Computed values

At the transition-state theory on rev-vdW-DF2//r2SCAN+rVV10 level, tricarbonyl(1,3-cyclohexadiene)ruthenium adsorbed on a full inhibitor layer of bis(dimethylamino)dimethylsilane (bound by SiMe2(NMe2)2 + H* → SiC4H12N* + C2H7N; 2.1 per nm²) on amorphous SiO2 with 4.1 OH per nm² (1.45 nm² cell, gas at 10 Pa) (remark: not checked against measurements; one patch of a glass that a learned potential made; the slab has a lower form; with estimated vibrations) shows a log10 of the equilibrium fractional coverage by the intact molecule at 250 °C, ignoring reactions of -8.4.
According to transition-state theory on optB88-vdW//r2SCAN+rVV10, MoO2Cl2 adsorbed on a full inhibitor layer of hexanethiol (bound by HexSH + OH* → C6H13S* + H2O; 4.5 per nm²) on amorphous Al2O3 with 7.2 OH per nm² (1.11 nm² cell, gas at 10 Pa) (remark: not checked against measurements; one patch of a glass that a learned potential made; the slab has a lower form; with estimated vibrations) has a log10 of the equilibrium fractional coverage by the intact molecule at 400 °C, ignoring reactions of -10.5.
At the transition-state theory on ωB97M-V//r2SCAN+rVV10 level, Si2H6 adsorbed on a-Si3N4 with 4.3 NH2/nm² and 4.3 NH/nm² (1.16 nm² cell, gas at 10 Pa) (remark: not checked against measurements; one patch of a glass that a learned potential made; the slab has a lower form) shows a log10 of the equilibrium fractional coverage by the intact molecule at 250 °C, ignoring reactions of -6.9.
According to transition-state theory on rev-vdW-DF2//r2SCAN+rVV10, RuO4 adsorbed on a full inhibitor layer of 1,3-dimethylimidazol-2-ylidene (bound by IMe → C5H7N2* + ½ H2; 3.8 per nm²) on clean ruthenium (0001) surface (1.57 nm² cell, gas at 10 Pa) (remark: not checked against measurements; the adsorbed precursor is ionized, so this holds only at about one per cell; with estimated vibrations) has a log10 of the equilibrium fractional coverage by the intact molecule at 250 °C, ignoring reactions of 0.0.